{"compound": "Li₂Na₃O₆Pu", "space_group": "C2/m", "method": "DFT (r2SCAN)", "site moments (Pu) [μB]": 1.17}
{"compound": "Co3ZnN", "space_group": "Pm-3m", "method": "DFT (r2SCAN)", "site moments (Co) [μB]": 1.18, "site moments (Zn) [μB]": -0.07, "site moments (N) [μB]": 0.12}